1. low-density non-crystalline InGaZnO4 (mass density 5.24 g/cm³), O atom (neighbours Ga at 1.96 Å (which has 5 O), Zn at 2.00 Å (4 O), In at 2.03 Å (5 O)), pristine structure from quench run 2, 1 eV line broadening, absolute energy scale set by the measured peak of ZnO: r²SCAN with a full core hole (remark: not checked against measurements; a learned potential made the glass) X-ray absorption cross-section σ at O K-edge peak 1 of 3 0.69 Mb, O K-edge XAS intensity at the top of peak 2 of 3 (as a cross section) 0.77 Mb, O K-edge XAS peak height (absolute cross section, 3rd of 3 peaks) 0.84 Mb